First-principles data

r2SCAN+rVV10 gives the interface between Ce (111) and Ti2N (111) a work of separation W_sep of 2.59 J/m², an adhesion work (no more than twice the surface energy of the metal) of 2.59 J/m², a contact angle (CA) of 36 degrees and a metal–substrate distance of 2.45 Å.
r2SCAN+rVV10 with dielectric-dependent hybrid r2SCAN band edges gives P-4m2 AlInP2(100) [zincblende (110)] on I-42d CdSnP2(110) (remark: not checked against measurements) an Ev(AlInP2) - Ev(CdSnP2) of -0.41 eV and an Ec(AlInP2) - Ec(CdSnP2) of 0.68 eV.
r2SCAN+rVV10 gives P213 PdGa(110) on Pm-3m YB6(110) a work of separation W_sep of 2.59 J/m², a shortest interatomic distance across the interface of 2.25 Å and a contact potential difference of 0.99 eV.
r²SCAN gives the interface between CoSi and H-terminated diamond (111) a specific interface energy γi of 1.10 J/m².
HSE06 + spin-orbit coupling gives Al0.1875Ga0.8125As/In0.125Al0.75Ga0.125As on Al0.1875Ga0.8125As(001) an Ec(In0.125Al0.75Ga0.125As) - Ec(Al0.1875Ga0.8125As) of 0.086 eV, an Ev(Al0.1875Ga0.8125As) - Ev(In0.125Al0.75Ga0.125As) of 0.254 eV, a calculated energy gap of Al0.1875Ga0.8125As of 1.532 eV and a calculated energy gap of In0.125Al0.75Ga0.125As of 1.872 eV.
r2SCAN with hybrid band edges predicts that Ga2AsP with an a-TaO1.82N0.45 overlayer (remark: a learned potential made the glass; this method failed its lab check) has an electron barrier height of 0.449 eV and a hole barrier height of 1.912 eV.
HSE06 + spin-orbit coupling predicts that the junction between Hg0.125Zn0.875S0.1875Se0.8125 and GaAs on GaAs(110) has an Ev(Hg0.125Zn0.875S0.1875Se0.8125) - Ev(GaAs) of -0.875 eV, a calculated energy gap of Hg0.125Zn0.875S0.1875Se0.8125 of 1.989 eV and a calculated energy gap of GaAs of 1.304 eV.
r2SCAN+rVV10 predicts that RuAl(110) on B-ended HfB2(0001) (aluminium diboride structure) has a work of separation W_sep of 4.86 J/m², an adhesion work (no more than twice the surface energy of the metal) of 4.86 J/m², a contact angle (CA) of 37 degrees and a metal–substrate distance of 1.82 Å.
r²SCAN predicts that the a-HfO2–Pd3Mn interface (remark: a learned potential made the glass) has a vacuum work function of the electrode cleaved from the insulator of 4.648 eV and an unrelaxed work of separation of 1.493 J/m².
r2SCAN+rVV10 gives TiN(001) on KCl(110) (rock salt structure) (remark: this method failed a lab check: a work of adhesion's change between two substrates) a work of separation W_sep of 0.37 J/m², an adhesion work (no more than twice the surface energy of the metal) of 0.37 J/m² and a contact angle (CA) of 142 degrees.
r2SCAN+rVV10 gives hexagonal La (0001)/β-WP2 (010) a work of separation W_sep of 2.86 J/m², a shortest interatomic distance across the interface of 2.86 Å and a contact potential difference of -1.56 eV.
r2SCAN+rVV10 with HSE06 band edges predicts that tetragonal V3B2 (100) on orthorhombic FeP2 (001) (remark: this method failed a lab check: a barrier's change between two metals on one substrate) has an electron Schottky barrier of 0.75 eV and a hole Schottky barrier of 0.87 eV.
r2SCAN+rVV10 predicts that the interface between Pt (001) and diamond-structured C (110) has a metal–substrate distance of 1.77 Å.
r2SCAN+rVV10 predicts that P-62m Pd2Si(0001) on 6H SiC(0001)B (remark: this method failed a lab check: work of separation) has a work of separation W_sep of 3.71 J/m².
r2SCAN+rVV10 predicts that hexagonal La (0001)/trigonal SiTe2 (0001) has a work of separation W_sep of 2.42 J/m², a shortest interatomic distance across the interface of 3.21 Å and a contact potential difference of -1.71 eV.
r2SCAN+rVV10 gives δ-NbN (100)/P-AuBr (001) a shortest interatomic distance across the interface of 2.54 Å and an interface dipole Δ of -1.78 eV.
r2SCAN+rVV10 predicts that rock-salt PaAs (100)/orthorhombic ZrSi (010) has a work of separation W_sep of 2.14 J/m², a shortest interatomic distance across the interface of 2.67 Å and a contact potential difference of -1.25 eV.
HSE06 gives F-43m ZnSe(110) on I-42d CuGaSe2(110) an Ev(ZnSe) - Ev(CuGaSe2) of -0.76 eV. When the interface of ZnSe with CuGaSe2 (chalcopyrite) is measured, the valence band offset is 0.6 eV (in size, XPS).
r2SCAN with HSE06 band edges gives the a-HfO2–largely disordered Lu3Cu interface, interfacial oxygen 4.5 nm⁻² (remark: a learned potential made the glass; doubtful) a hole Schottky barrier of 4.603 eV.
r2SCAN+rVV10 gives a Sn (100) contact to ML ZrNCl an unrelaxed work of separation W_sep of 0.288 J/m², an interlayer spacing at the contact of 3.472 Å, a contact work function of 4.212 eV and a shift of the vacuum level caused by the 2D overlayer of 0.527 eV.
r2SCAN+rVV10 with HSE06 band edges predicts that a NiSi2 (110) contact to ML SnSe (remark: this method failed a lab check: a barrier's change between two contacts, against spectra) has an electron Schottky barrier of 0.913 eV and a hole Schottky barrier of 0.632 eV.
r²SCAN gives LuSi on Ga2AsP(001) a specific interface energy γi of -0.84 J/m².
r2SCAN+rVV10 with HSE06 band edges gives hexagonal CuScO2 (10-10) grown on trigonal SnSe2 (0001) an Ev(CuScO2) - Ev(SnSe2) of 0.33 eV and an Ec(CuScO2) - Ec(SnSe2) of 2.71 eV.
r²SCAN gives amorphous Tb0.9Hf0.1O1.55 on Ga2AsP (remark: a learned potential made the glass; this method failed its lab check) an insulator mass density ρ of 8.009 g cm⁻³ and an insulator ε∞ of 3.880.
r2SCAN+rVV10 predicts that Cu3Au(111) on AlF3(01−12) (rhombohedral trifluoride structure) (remark: this method failed a lab check: a work of adhesion's change between two substrates) has a work of separation W_sep of 0.44 J/m², an adhesion work (no more than twice the surface energy of the metal) of 0.44 J/m² and a contact angle (CA) of 137 degrees.
r²SCAN predicts that the interface between LaH2 and 3C-SiC (001) has a specific interface energy γi of 1.87 J/m².
r2SCAN+rVV10 gives cubic GeTe (110)/monoclinic TiS3 (001) a work of separation W_sep of 0.31 J/m², a shortest interatomic distance across the interface of 3.37 Å and an interface dipole Δ of -0.34 eV.
r2SCAN+rVV10 gives the interface between Pt (111) and ZrSi (210) (remark: this method failed its lab check) a work of separation W_sep of 4.68 J/m², an adhesion work (no more than twice the surface energy of the metal) of 4.20 J/m² and a contact angle (CA) of 0 degrees.
r2SCAN with HSE06 band edges gives Ti2Pd on ZnO(0001) (remark: this method failed its lab check) an electron Schottky barrier of -0.58 eV and a hole Schottky barrier of 3.08 eV.
r2SCAN+rVV10 predicts that cubic PbS (100)/cubic HfO2 (111) has a work of separation W_sep of 0.53 J/m², a shortest interatomic distance across the interface of 2.56 Å and an interface dipole Δ of -0.76 eV.
r2SCAN with HSE06 band edges predicts that the interface between Be and AlGaN2 (000-1) (remark: this method failed its lab check) has an electron Schottky barrier of 1.90 eV and a hole Schottky barrier of 2.28 eV.
r²SCAN predicts that TiSi on ZnS(110) has a specific interface energy γi of 0.86 J/m².